With r²SCAN, we obtain for the (10-10) surface of TiVMoN3 in P-62c a specific surface energy of 3.25 J/m2. Calculations on Se at the Br position in PaAlBr6Cl2 in C2 with the study of a defect (r2SCAN+rVV10, along one configuration coordinate) (remark: relaxed again to a volume 11% smaller than its try's) yield a Huang-Rhys factor of the defect of 26.1.